HSE06 on r²SCAN+rVV10 geometries run on rutile TiO2 with 4 Al for Ti and 2 O vacancies in 12 formula units, one quasi-random cell, stress-free (remark: not checked against measurements) finished: energy relative to 0.667 rutile TiO2 + 0.167 corundum Al2O3 = 266.7 meV per formula unit